Computed values

VIr2Zn (P4/mmm), -1% biaxial strain in the (001) plane / AM05 / cell volume per atom: 13 Å3/atom
Ba2Cu3O6Sr (C2/m), (100)-plane biaxial strain: +0.8% / DFT (r2SCAN) / longest O bond length in the first coordination shell: 1.989 Å / out-of-plane strain normal to (100): -0.588 %
HfMgZn (P4/nmm) / DFT-LDA / cell volume per atom: 18 Å3/atom
MgPb3S5Sn (R3m), -2.4% axial strain in the [0001] direction / DFT (r2SCAN) (remark: without LO-TO splitting) / ω_max(Γ): 281 1/cm
Al2AuNb (P4/mmm) / optB88-vdW (remark: without LO-TO splitting) / ω_max(Γ): 309 1/cm
GeSi7Ta2W2 (I4mm) / optB88-vdW / density of states N(E) averaged over approximately E_F ± 0.4 eV: 0.241 states/eV per atom
GeSb2Se2Te2 (R-3m), (10-10)-plane biaxial strain: -1% / DFT (r2SCAN) / lowest optical-branch frequency at the BZ center (negative for an imaginary mode): -63.73 1/cm
F3La3SSe2 (R32) / DFT (PBEsol) (remark: without LO-TO splitting) / ω_max(Γ): 341 1/cm
CsNaCdTe2 (I-4m2) / r2SCAN-L / average electron effective mass: 0.21 m₀
Ni2Ti (Cmcm) / r2SCAN+rVV10 (remark: doubtful: the average over energy may be far from the value at the Fermi level itself, and can even change the other way) / density of states N(E) averaged over approximately E_F ± 0.2 eV: 0.853 states/eV per atom
Fe5Ni (P4/mmm), -1.5% axial strain in the [001] direction / HISS (remark: not the ground state) / cell volume per atom: 12 Å3/atom
AgCl4K3 (Cmmm) / MACE-MPA-0 (machine-learned potential) (remark: doubtful: it relaxed to a cell whose proportions differ from the given one's by over 8%) / cell volume per atom: 31 Å3/atom